First-principles data

1. AlIrSc (P-62m): N12 density of states within about 0.2 eV of the Fermi level 0.667 states/eV per atom